{"formula": "gas-phase protonolysis Si(CH3)3(N(CH3)2) + CH3CH2OH → Si(CH3)3(OCH2CH3) + HN(CH3)2", "xc": "transition-state theory with Eckart tunneling on r2SCAN-D4//ωB97X-D3(BJ)", "remark": "the same calculation in ωB97M-V missed its lab check on rates", "base-10 logarithm of the limiting high-pressure rate constant k_∞ in cm³ molecule⁻¹ s⁻¹ at 100 °C": -25.5, "base-10 logarithm of the limiting high-pressure rate constant k_∞ in cm³ molecule⁻¹ s⁻¹ at 200 °C": -23.4, "base-10 logarithm of the limiting high-pressure rate constant k_∞ in cm³ molecule⁻¹ s⁻¹ at 300 °C": -22.1, "base-10 logarithm of the limiting high-pressure rate constant k_∞ in cm³ molecule⁻¹ s⁻¹ at 400 °C": -21.1}
{"formula": "gas-phase protolysis Pt(MeCp)(CH3)3 + CH3C(O)OH → Pt(CH3C(O)O)(MeCp)(CH3)2 + CH4", "xc": "transition-state theory with Eckart tunneling on PBE0-D3(BJ)//ωB97X-D3(BJ)", "remark": "the same calculation in ωB97M-V missed its lab check on rates", "base-10 logarithm of the limiting high-pressure rate constant k_∞ in cm³ molecule⁻¹ s⁻¹ at 100 °C": -30.6, "base-10 logarithm of the limiting high-pressure rate constant k_∞ in cm³ molecule⁻¹ s⁻¹ at 200 °C": -27.5, "base-10 logarithm of the limiting high-pressure rate constant k_∞ in cm³ molecule⁻¹ s⁻¹ at 300 °C": -25.4, "base-10 logarithm of the limiting high-pressure rate constant k_∞ in cm³ molecule⁻¹ s⁻¹ at 400 °C": -23.9}
{"formula": "gas-phase oxidative addition CuCp + SiH4 → CuH(SiH3)Cp", "xc": "transition-state theory with Eckart tunneling on PBE0-D3(BJ)//ωB97X-D3(BJ)", "remark": "the same calculation in ωB97M-V missed its lab check on rates; part of the path wasn't followed, so the barrier may be higher; needs a change of spin, so may be far slower; may be far slower at low pressure; a path in another spin may be far faster", "log10 of the high-pressure-limit rate constant (cm³ molecule⁻¹ s⁻¹) for the triplet pathway at 100 °C": -33.6, "log10 of the high-pressure-limit rate constant (cm³ molecule⁻¹ s⁻¹) for the triplet pathway at 200 °C": -28.9, "log10 of the high-pressure-limit rate constant (cm³ molecule⁻¹ s⁻¹) for the triplet pathway at 300 °C": -25.7, "log10 of the high-pressure-limit rate constant (cm³ molecule⁻¹ s⁻¹) for the triplet pathway at 400 °C": -23.5}
{"formula": "gas-phase abstraction from B(CH3)3 by atomic bromine to form B(CH2)(CH3)2 and HBr", "xc": "transition-state theory with Eckart tunneling on CCSD(T)//ωB97X-D3(BJ)", "remark": "this method's rates of abstraction were about tenfold off measurements; its basis overbinds saddles with such heavy atoms, so the barrier is probably too low", "base-10 logarithm of the limiting high-pressure rate constant k_∞ in cm³ molecule⁻¹ s⁻¹ at 100 °C": -16.1, "base-10 logarithm of the limiting high-pressure rate constant k_∞ in cm³ molecule⁻¹ s⁻¹ at 200 °C": -15.1, "base-10 logarithm of the limiting high-pressure rate constant k_∞ in cm³ molecule⁻¹ s⁻¹ at 300 °C": -14.4, "base-10 logarithm of the limiting high-pressure rate constant k_∞ in cm³ molecule⁻¹ s⁻¹ at 400 °C": -13.9}
{"formula": "gas-phase oxidative addition of GeH4 to Ir(acac)(CO)2 to give IrH(GeH3)(acac)(CO)2", "case": "acac: acetylacetonate", "xc": "transition-state theory with Eckart tunneling on r2SCAN-D4//ωB97X-D3(BJ)", "remark": "the same calculation in ωB97M-V missed its lab check on rates; may be far slower at low pressure", "base-10 logarithm of the limiting high-pressure rate constant k_∞ in cm³ molecule⁻¹ s⁻¹ at 100 °C": -22.8, "base-10 logarithm of the limiting high-pressure rate constant k_∞ in cm³ molecule⁻¹ s⁻¹ at 200 °C": -20.8, "base-10 logarithm of the limiting high-pressure rate constant k_∞ in cm³ molecule⁻¹ s⁻¹ at 300 °C": -19.5, "base-10 logarithm of the limiting high-pressure rate constant k_∞ in cm³ molecule⁻¹ s⁻¹ at 400 °C": -18.6}
{"formula": "gas-phase protolysis Pt(MeCp)(CH3)3 + HBr → Pt(MeCp)(CH3)2Br + CH4", "xc": "transition-state theory with Eckart tunneling on PBE0-D3(BJ)//ωB97X-D3(BJ)", "remark": "the same calculation in ωB97M-V missed its lab check on rates", "base-10 logarithm of the limiting high-pressure rate constant k_∞ in cm³ molecule⁻¹ s⁻¹ at 100 °C": -25.5, "base-10 logarithm of the limiting high-pressure rate constant k_∞ in cm³ molecule⁻¹ s⁻¹ at 200 °C": -23.0, "base-10 logarithm of the limiting high-pressure rate constant k_∞ in cm³ molecule⁻¹ s⁻¹ at 300 °C": -21.4, "base-10 logarithm of the limiting high-pressure rate constant k_∞ in cm³ molecule⁻¹ s⁻¹ at 400 °C": -20.2}
{"formula": "homogeneous gas-phase protolytic reaction between CrO2Cl2 and HI producing CrO2ClI and HCl", "xc": "transition-state theory with Eckart tunneling on CCSD(T)//ωB97X-D3(BJ)", "remark": "the same calculation in ωB97M-V missed its lab check on rates; its basis overbinds saddles with such heavy atoms, so the barrier is probably too low", "base-10 logarithm of the limiting high-pressure rate constant k_∞ in cm³ molecule⁻¹ s⁻¹ at 100 °C": -23.3, "base-10 logarithm of the limiting high-pressure rate constant k_∞ in cm³ molecule⁻¹ s⁻¹ at 200 °C": -21.2, "base-10 logarithm of the limiting high-pressure rate constant k_∞ in cm³ molecule⁻¹ s⁻¹ at 300 °C": -19.7, "base-10 logarithm of the limiting high-pressure rate constant k_∞ in cm³ molecule⁻¹ s⁻¹ at 400 °C": -18.7}
{"formula": "the gas-phase silylation InF3 + SiHCl3 → In(SiCl3)F2 + HF", "xc": "transition-state theory with Eckart tunneling on r2SCAN-D4//ωB97X-D3(BJ)", "remark": "not checked against measurements", "base-10 logarithm of the limiting high-pressure rate constant k_∞ in cm³ molecule⁻¹ s⁻¹ at 100 °C": -24.2, "base-10 logarithm of the limiting high-pressure rate constant k_∞ in cm³ molecule⁻¹ s⁻¹ at 200 °C": -22.1, "base-10 logarithm of the limiting high-pressure rate constant k_∞ in cm³ molecule⁻¹ s⁻¹ at 300 °C": -20.7, "base-10 logarithm of the limiting high-pressure rate constant k_∞ in cm³ molecule⁻¹ s⁻¹ at 400 °C": -19.7}
{"formula": "reaction Ta(N(CH3)2)5(g) + SiH2Cl2(g) → Ta(N(CH3)2)4(SiHCl2)(g) + HN(CH3)2(g)", "xc": "transition-state theory with Eckart tunneling on PBE0-D3(BJ)//ωB97X-D3(BJ)", "remark": "not checked against measurements", "base-10 logarithm of the limiting high-pressure rate constant k_∞ in cm³ molecule⁻¹ s⁻¹ at 100 °C": -27.5, "base-10 logarithm of the limiting high-pressure rate constant k_∞ in cm³ molecule⁻¹ s⁻¹ at 200 °C": -25.2, "base-10 logarithm of the limiting high-pressure rate constant k_∞ in cm³ molecule⁻¹ s⁻¹ at 300 °C": -23.6, "base-10 logarithm of the limiting high-pressure rate constant k_∞ in cm³ molecule⁻¹ s⁻¹ at 400 °C": -22.5}
{"formula": "the gas-phase protolysis Ti(NH2)2I2 + NH3 → Ti(NH2)3I + HI", "xc": "transition-state theory with Eckart tunneling on CCSD(T)//ωB97X-D3(BJ)", "remark": "the same calculation in ωB97M-V missed its lab check on rates; its basis overbinds saddles with such heavy atoms, so the barrier is probably too low", "base-10 logarithm of the limiting high-pressure rate constant k_∞ in cm³ molecule⁻¹ s⁻¹ at 100 °C": -21.4, "base-10 logarithm of the limiting high-pressure rate constant k_∞ in cm³ molecule⁻¹ s⁻¹ at 200 °C": -19.8, "base-10 logarithm of the limiting high-pressure rate constant k_∞ in cm³ molecule⁻¹ s⁻¹ at 300 °C": -18.6, "base-10 logarithm of the limiting high-pressure rate constant k_∞ in cm³ molecule⁻¹ s⁻¹ at 400 °C": -17.8}
{"formula": "the gas-phase ligand exchange RuHF4 + BH3 → RuH2F3 + BH2F", "xc": "transition-state theory with Eckart tunneling on CCSD(T)//ωB97X-D3(BJ) (ωB97X-V for some structures)", "remark": "not checked against measurements; in ωB97M-V at 300 °C it's limited by collisions, so only an upper bound; a lower saddle may exist; needs a change of spin, so may be far slower; overstated, as the saddle lies below the reactants; a path in another spin may be far faster; its basis overbinds saddles with such heavy atoms, so the barrier is probably too low", "quartet-channel log₁₀[k_HPL/(cm³ molecule⁻¹ s⁻¹)] at 100 °C": -9.2, "quartet-channel log₁₀[k_HPL/(cm³ molecule⁻¹ s⁻¹)] at 200 °C": -9.3, "quartet-channel log₁₀[k_HPL/(cm³ molecule⁻¹ s⁻¹)] at 300 °C": -9.5, "quartet-channel log₁₀[k_HPL/(cm³ molecule⁻¹ s⁻¹)] at 400 °C": -9.8}
{"formula": "the gas-phase ligand exchange GeH4 + Al(N(CH3)2)3 → GeH3N(CH3)2 + AlH(N(CH3)2)2", "xc": "transition-state theory with Eckart tunneling on r2SCAN-D4//ωB97X-D3(BJ)", "remark": "not checked against measurements", "base-10 logarithm of the limiting high-pressure rate constant k_∞ in cm³ molecule⁻¹ s⁻¹ at 100 °C": -20.6, "base-10 logarithm of the limiting high-pressure rate constant k_∞ in cm³ molecule⁻¹ s⁻¹ at 200 °C": -19.2, "base-10 logarithm of the limiting high-pressure rate constant k_∞ in cm³ molecule⁻¹ s⁻¹ at 300 °C": -18.2, "base-10 logarithm of the limiting high-pressure rate constant k_∞ in cm³ molecule⁻¹ s⁻¹ at 400 °C": -17.5}
{"formula": "the gas-phase reaction MoO2(acac)2 + SiH(NH2)3 → MoH(O)2(acac) + Si(NH2)3(OC(CH3)(CHC(O)(CH3)))", "case": "second reactant: a molecular model of a hydride on nitride; surface modeled: silicon nitride; acac: acetylacetonate", "xc": "transition-state theory with Eckart tunneling on PBE0-D3(BJ)//ωB97X-D3(BJ) (ωB97X-V for some structures)", "remark": "not checked against measurements; part of the path wasn't followed, so the barrier may be higher", "base-10 logarithm of the limiting high-pressure rate constant k_∞ in cm³ molecule⁻¹ s⁻¹ at 100 °C": -31.0, "base-10 logarithm of the limiting high-pressure rate constant k_∞ in cm³ molecule⁻¹ s⁻¹ at 200 °C": -27.8, "base-10 logarithm of the limiting high-pressure rate constant k_∞ in cm³ molecule⁻¹ s⁻¹ at 300 °C": -25.7, "base-10 logarithm of the limiting high-pressure rate constant k_∞ in cm³ molecule⁻¹ s⁻¹ at 400 °C": -24.2}
{"formula": "gas-phase reaction HfCpCl3 + cyclo[OSiH2OSiH2OSiH2] → Hf(OSiH2OSiH2OSiH2(cyclo[CHCHCHCHCH]))Cl3", "case": "second reactant: a molecular model of a siloxane ring of three Si; surface modeled: silica", "xc": "transition-state theory with Eckart tunneling on PBE0-D3(BJ)//ωB97X-D3(BJ)", "remark": "not checked against measurements; another of the model's groups binds in the highest saddle, which may lie too low", "base-10 logarithm of the limiting high-pressure rate constant k_∞ in cm³ molecule⁻¹ s⁻¹ at 100 °C": -36.2, "base-10 logarithm of the limiting high-pressure rate constant k_∞ in cm³ molecule⁻¹ s⁻¹ at 200 °C": -32.0, "base-10 logarithm of the limiting high-pressure rate constant k_∞ in cm³ molecule⁻¹ s⁻¹ at 300 °C": -29.2, "base-10 logarithm of the limiting high-pressure rate constant k_∞ in cm³ molecule⁻¹ s⁻¹ at 400 °C": -27.2}
{"formula": "gas-phase formation of MoH(O)2Cl and GeH3Cl from MoO2Cl2 and GeH4 via ligand exchange", "xc": "transition-state theory with Eckart tunneling on PBE0-D3(BJ)//ωB97X-D3(BJ)", "remark": "not checked against measurements", "base-10 logarithm of the limiting high-pressure rate constant k_∞ in cm³ molecule⁻¹ s⁻¹ at 100 °C": -29.6, "base-10 logarithm of the limiting high-pressure rate constant k_∞ in cm³ molecule⁻¹ s⁻¹ at 200 °C": -26.1, "base-10 logarithm of the limiting high-pressure rate constant k_∞ in cm³ molecule⁻¹ s⁻¹ at 300 °C": -23.8, "base-10 logarithm of the limiting high-pressure rate constant k_∞ in cm³ molecule⁻¹ s⁻¹ at 400 °C": -22.2}
{"formula": "gas-phase oxidative addition Cu(hfac) + SiH2Cl2 → Cu(SiH2Cl)(hfac)Cl", "case": "hfac: hexafluoroacetylacetonate", "xc": "transition-state theory with Eckart tunneling on PBE0-D3(BJ)//ωB97X-D3(BJ)", "remark": "the same calculation in ωB97M-V missed its lab check on rates; needs a change of spin, so may be far slower; may be far slower at low pressure; a path in another spin may be far faster", "log10 of the high-pressure-limit rate constant (cm³ molecule⁻¹ s⁻¹) for the triplet pathway at 100 °C": -36.4, "log10 of the high-pressure-limit rate constant (cm³ molecule⁻¹ s⁻¹) for the triplet pathway at 200 °C": -31.7, "log10 of the high-pressure-limit rate constant (cm³ molecule⁻¹ s⁻¹) for the triplet pathway at 300 °C": -28.6, "log10 of the high-pressure-limit rate constant (cm³ molecule⁻¹ s⁻¹) for the triplet pathway at 400 °C": -26.4}
{"formula": "the gas-phase protolysis SiF2(OH)2 + H2O → SiF(OH)3 + HF", "xc": "transition-state theory with Eckart tunneling on PW6B95-D3(BJ)//ωB97X-D3(BJ)", "remark": "the same calculation in ωB97M-V missed its lab check on rates", "base-10 logarithm of the limiting high-pressure rate constant k_∞ in cm³ molecule⁻¹ s⁻¹ at 100 °C": -27.2, "base-10 logarithm of the limiting high-pressure rate constant k_∞ in cm³ molecule⁻¹ s⁻¹ at 200 °C": -24.6, "base-10 logarithm of the limiting high-pressure rate constant k_∞ in cm³ molecule⁻¹ s⁻¹ at 300 °C": -22.8, "base-10 logarithm of the limiting high-pressure rate constant k_∞ in cm³ molecule⁻¹ s⁻¹ at 400 °C": -21.6}
{"formula": "gas-phase formation of TaH(CH3)2Cl2 and GeH3CH3 from Ta(CH3)3Cl2 and GeH4 via ligand exchange", "xc": "transition-state theory with Eckart tunneling on r2SCAN-D4//ωB97X-D3(BJ)", "remark": "not checked against measurements", "base-10 logarithm of the limiting high-pressure rate constant k_∞ in cm³ molecule⁻¹ s⁻¹ at 100 °C": -35.6, "base-10 logarithm of the limiting high-pressure rate constant k_∞ in cm³ molecule⁻¹ s⁻¹ at 200 °C": -31.1, "base-10 logarithm of the limiting high-pressure rate constant k_∞ in cm³ molecule⁻¹ s⁻¹ at 300 °C": -28.2, "base-10 logarithm of the limiting high-pressure rate constant k_∞ in cm³ molecule⁻¹ s⁻¹ at 400 °C": -26.0}
{"formula": "the gas-phase oxygen transfer Pt(CH3)2(CO) + N2O → PtO(CH3)2(CO) + N2", "xc": "transition-state theory with Eckart tunneling on r2SCAN-D4//ωB97X-D3(BJ)", "remark": "the same calculation in ωB97M-V missed its lab check on rates; a lower saddle may exist; a far lower saddle may exist", "base-10 logarithm of the limiting high-pressure rate constant k_∞ in cm³ molecule⁻¹ s⁻¹ at 100 °C": -30.3, "base-10 logarithm of the limiting high-pressure rate constant k_∞ in cm³ molecule⁻¹ s⁻¹ at 200 °C": -26.6, "base-10 logarithm of the limiting high-pressure rate constant k_∞ in cm³ molecule⁻¹ s⁻¹ at 300 °C": -24.2, "base-10 logarithm of the limiting high-pressure rate constant k_∞ in cm³ molecule⁻¹ s⁻¹ at 400 °C": -22.4}
{"formula": "homogeneous gas-phase protolytic reaction between WOClI3 and HI producing WOI4 and HCl", "xc": "transition-state theory with Eckart tunneling on ωB97M-V//ωB97X-D3(BJ)", "remark": "this method missed its lab check on rates", "base-10 logarithm of the limiting high-pressure rate constant k_∞ in cm³ molecule⁻¹ s⁻¹ at 100 °C": -21.5, "base-10 logarithm of the limiting high-pressure rate constant k_∞ in cm³ molecule⁻¹ s⁻¹ at 200 °C": -19.9, "base-10 logarithm of the limiting high-pressure rate constant k_∞ in cm³ molecule⁻¹ s⁻¹ at 300 °C": -18.9, "base-10 logarithm of the limiting high-pressure rate constant k_∞ in cm³ molecule⁻¹ s⁻¹ at 400 °C": -18.2}
{"formula": "homogeneous gas-phase protolytic reaction between MoH2(O)Cl2 and H2 producing MoH3(O)Cl and HCl", "xc": "transition-state theory with Eckart tunneling on PW6B95-D3(BJ)//ωB97X-D3(BJ) (ωB97X-V for some structures)", "remark": "the same calculation in ωB97M-V missed its lab check on rates", "base-10 logarithm of the limiting high-pressure rate constant k_∞ in cm³ molecule⁻¹ s⁻¹ at 100 °C": -30.5, "base-10 logarithm of the limiting high-pressure rate constant k_∞ in cm³ molecule⁻¹ s⁻¹ at 200 °C": -26.7, "base-10 logarithm of the limiting high-pressure rate constant k_∞ in cm³ molecule⁻¹ s⁻¹ at 300 °C": -24.1, "base-10 logarithm of the limiting high-pressure rate constant k_∞ in cm³ molecule⁻¹ s⁻¹ at 400 °C": -22.3}
{"formula": "gas-phase abstraction from Al(CH3)2Cl by atomic bromine to form Al(CH2)(CH3)Cl and HBr", "xc": "transition-state theory with Eckart tunneling on ωB97M-V//ωB97X-D3(BJ)", "remark": "the pair may be trapped as a complex", "base-10 logarithm of the limiting high-pressure rate constant k_∞ in cm³ molecule⁻¹ s⁻¹ at 100 °C": -17.7, "base-10 logarithm of the limiting high-pressure rate constant k_∞ in cm³ molecule⁻¹ s⁻¹ at 200 °C": -16.3, "base-10 logarithm of the limiting high-pressure rate constant k_∞ in cm³ molecule⁻¹ s⁻¹ at 300 °C": -15.4, "base-10 logarithm of the limiting high-pressure rate constant k_∞ in cm³ molecule⁻¹ s⁻¹ at 400 °C": -14.7}
{"formula": "abstraction reaction O + Ir(Me-amd)(CO)2 → OH + Ir(CH3NC(CH2)NCH3)(CO)2 (gas phase)", "case": "Me-amd: N,N'-dimethylacetamidinate", "xc": "transition-state theory with Eckart tunneling on r2SCAN-D4//ωB97X-D3(BJ)", "remark": "not checked against measurements; overstated, as the saddle lies below the reactants", "base-10 logarithm of the limiting high-pressure rate constant k_∞ in cm³ molecule⁻¹ s⁻¹ at 100 °C": -9.2, "base-10 logarithm of the limiting high-pressure rate constant k_∞ in cm³ molecule⁻¹ s⁻¹ at 200 °C": -9.2, "base-10 logarithm of the limiting high-pressure rate constant k_∞ in cm³ molecule⁻¹ s⁻¹ at 300 °C": -9.2, "base-10 logarithm of the limiting high-pressure rate constant k_∞ in cm³ molecule⁻¹ s⁻¹ at 400 °C": -9.2}
{"formula": "gas-phase formation of SiH(OCH3)3 and GeH3OCH3 from Si(OCH3)4 and GeH4 via ligand exchange", "xc": "transition-state theory with Eckart tunneling on ωB97M-V//ωB97X-D3(BJ)", "remark": "not checked against measurements", "base-10 logarithm of the limiting high-pressure rate constant k_∞ in cm³ molecule⁻¹ s⁻¹ at 100 °C": -37.0, "base-10 logarithm of the limiting high-pressure rate constant k_∞ in cm³ molecule⁻¹ s⁻¹ at 200 °C": -32.2, "base-10 logarithm of the limiting high-pressure rate constant k_∞ in cm³ molecule⁻¹ s⁻¹ at 300 °C": -29.0, "base-10 logarithm of the limiting high-pressure rate constant k_∞ in cm³ molecule⁻¹ s⁻¹ at 400 °C": -26.8}
{"formula": "gas-phase formation of SiBr2(CH3)2 and Al(CH3)2Br from SiBr3CH3 and Al(CH3)3 via ligand exchange", "xc": "transition-state theory with Eckart tunneling on PBE0-D3(BJ)//ωB97X-D3(BJ)", "remark": "not checked against measurements", "base-10 logarithm of the limiting high-pressure rate constant k_∞ in cm³ molecule⁻¹ s⁻¹ at 100 °C": -26.1, "base-10 logarithm of the limiting high-pressure rate constant k_∞ in cm³ molecule⁻¹ s⁻¹ at 200 °C": -23.9, "base-10 logarithm of the limiting high-pressure rate constant k_∞ in cm³ molecule⁻¹ s⁻¹ at 300 °C": -22.4, "base-10 logarithm of the limiting high-pressure rate constant k_∞ in cm³ molecule⁻¹ s⁻¹ at 400 °C": -21.4}
{"formula": "homogeneous gas-phase protolytic reaction between TiBr2Cl2 and HCl producing TiBrCl3 and HBr", "xc": "transition-state theory with Eckart tunneling on PBE0-D3(BJ)//ωB97X-D3(BJ)", "remark": "the same calculation in ωB97M-V missed its lab check on rates", "base-10 logarithm of the limiting high-pressure rate constant k_∞ in cm³ molecule⁻¹ s⁻¹ at 100 °C": -19.5, "base-10 logarithm of the limiting high-pressure rate constant k_∞ in cm³ molecule⁻¹ s⁻¹ at 200 °C": -18.1, "base-10 logarithm of the limiting high-pressure rate constant k_∞ in cm³ molecule⁻¹ s⁻¹ at 300 °C": -17.1, "base-10 logarithm of the limiting high-pressure rate constant k_∞ in cm³ molecule⁻¹ s⁻¹ at 400 °C": -16.4}
{"formula": "the gas-phase ligand exchange BHCl2 + SiH4 → BH2Cl + SiH3Cl", "xc": "transition-state theory with Eckart tunneling on PBE0-D3(BJ)//ωB97X-D3(BJ)", "remark": "not checked against measurements", "base-10 logarithm of the limiting high-pressure rate constant k_∞ in cm³ molecule⁻¹ s⁻¹ at 100 °C": -23.5, "base-10 logarithm of the limiting high-pressure rate constant k_∞ in cm³ molecule⁻¹ s⁻¹ at 200 °C": -21.3, "base-10 logarithm of the limiting high-pressure rate constant k_∞ in cm³ molecule⁻¹ s⁻¹ at 300 °C": -19.8, "base-10 logarithm of the limiting high-pressure rate constant k_∞ in cm³ molecule⁻¹ s⁻¹ at 400 °C": -18.8}
{"formula": "gas-phase formation of SnH3(CH3) and AlH2(CH3) from SnH2(CH3)2 and AlH3 via ligand exchange", "xc": "transition-state theory with Eckart tunneling on CCSD(T)//ωB97X-D3(BJ)", "remark": "not checked against measurements; its basis overbinds saddles with such heavy atoms, so the barrier is probably too low", "base-10 logarithm of the limiting high-pressure rate constant k_∞ in cm³ molecule⁻¹ s⁻¹ at 100 °C": -19.3, "base-10 logarithm of the limiting high-pressure rate constant k_∞ in cm³ molecule⁻¹ s⁻¹ at 200 °C": -18.1, "base-10 logarithm of the limiting high-pressure rate constant k_∞ in cm³ molecule⁻¹ s⁻¹ at 300 °C": -17.3, "base-10 logarithm of the limiting high-pressure rate constant k_∞ in cm³ molecule⁻¹ s⁻¹ at 400 °C": -16.7}
{"formula": "gas-phase formation of BCl(CH3)2 and Al(CH3)2Cl from BCl2CH3 and Al(CH3)3 via ligand exchange", "xc": "transition-state theory with Eckart tunneling on CCSD(T)//ωB97X-D3(BJ)", "remark": "not checked against measurements; overstated, as the saddle lies below the reactants", "base-10 logarithm of the limiting high-pressure rate constant k_∞ in cm³ molecule⁻¹ s⁻¹ at 100 °C": -15.2, "base-10 logarithm of the limiting high-pressure rate constant k_∞ in cm³ molecule⁻¹ s⁻¹ at 200 °C": -15.1, "base-10 logarithm of the limiting high-pressure rate constant k_∞ in cm³ molecule⁻¹ s⁻¹ at 300 °C": -15.0, "base-10 logarithm of the limiting high-pressure rate constant k_∞ in cm³ molecule⁻¹ s⁻¹ at 400 °C": -14.9}
{"formula": "gas-phase protolysis SiCl(CH3)3 + CH3C(O)OH → SiCl(CH3)2(OC(CH3)(O)) + CH4", "xc": "transition-state theory with Eckart tunneling on r2SCAN-D4//ωB97X-D3(BJ)", "remark": "the same calculation in ωB97M-V missed its lab check on rates", "base-10 logarithm of the limiting high-pressure rate constant k_∞ in cm³ molecule⁻¹ s⁻¹ at 100 °C": -33.5, "base-10 logarithm of the limiting high-pressure rate constant k_∞ in cm³ molecule⁻¹ s⁻¹ at 200 °C": -29.8, "base-10 logarithm of the limiting high-pressure rate constant k_∞ in cm³ molecule⁻¹ s⁻¹ at 300 °C": -27.3, "base-10 logarithm of the limiting high-pressure rate constant k_∞ in cm³ molecule⁻¹ s⁻¹ at 400 °C": -25.5}
{"formula": "gas-phase abstraction Co(EtCp)2 + H → Co(cyclo[C(CH2CH2)CHCHCHCH])(EtCp) + H2", "xc": "transition-state theory with Eckart tunneling on PW6B95-D3(BJ)//ωB97X-D3(BJ)", "remark": "not checked against measurements", "base-10 logarithm of the limiting high-pressure rate constant k_∞ in cm³ molecule⁻¹ s⁻¹ at 100 °C": -14.9, "base-10 logarithm of the limiting high-pressure rate constant k_∞ in cm³ molecule⁻¹ s⁻¹ at 200 °C": -14.1, "base-10 logarithm of the limiting high-pressure rate constant k_∞ in cm³ molecule⁻¹ s⁻¹ at 300 °C": -13.4, "base-10 logarithm of the limiting high-pressure rate constant k_∞ in cm³ molecule⁻¹ s⁻¹ at 400 °C": -13.0}
{"formula": "the gas-phase oxidative addition Cu(acac) + SiH2Cl2 → CuH(SiHCl2)(acac)", "case": "acac: acetylacetonate", "xc": "transition-state theory with Eckart tunneling on r2SCAN-D4//ωB97X-D3(BJ)", "remark": "the same calculation in ωB97M-V missed its lab check on rates; a lower saddle may exist; needs a change of spin, so may be far slower; may be far slower at low pressure; a path in another spin may be far faster", "log10 of the high-pressure-limit rate constant (cm³ molecule⁻¹ s⁻¹) for the triplet pathway at 100 °C": -35.7, "log10 of the high-pressure-limit rate constant (cm³ molecule⁻¹ s⁻¹) for the triplet pathway at 200 °C": -31.2, "log10 of the high-pressure-limit rate constant (cm³ molecule⁻¹ s⁻¹) for the triplet pathway at 300 °C": -28.4, "log10 of the high-pressure-limit rate constant (cm³ molecule⁻¹ s⁻¹) for the triplet pathway at 400 °C": -26.3}